Computed values

beta-Li₃N [P6₃/mmc, no. 194]
functional: PBEsol+SOC
m_h* (harmonic average over directions): 1.189 mₑ